First-principles data

## TiAl3-type VPd3, +1.5% shear deformation between [100] and [001]
r2SCAN results
mean distance to the nearest neighbour: 2.718 Å
shortest distance from Pd to its first shell of neighbours: 2.716 Å
longest distance from Pd to its first shell of neighbours: 2.762 Å

## monoclinic Na2AuCoO4 (Cm, No. 8), under biaxial strain of +1.5% in the (100) plane
HSE06 results
highest zone-centre vibration of the computed cell: 693.0 cm⁻¹
largest spin moment on one atom: 1.742 μB
energy relative to the unstrained cell: 1.909 meV/atom
mean in-plane stress, positive in tension: 1.377 GPa